Computed values

Crystal  Functional  Remark  ΔE of reaction with adsorbates at infinite separation [eV]
the reaction SiCl2N(CH3)2* → SiClN(CH3)2* + Cl* on Si-terminated TiSi(210) (axes b < c < a)  RPBE//rev-vdW-DF2  not checked against measurements  -0.32